Calculated properties

Within DD-RSH-CAM, the silver interstitial (Agᵢ) in C-type La₂O₃ (remark: this charge state isn't settled) is found to have a distance from the Ag atom to its nearest neighbour, O (charge -2) of 2.79 Å and a distance from the Ag atom to its nearest neighbour, O (charge -3) of 2.82 Å.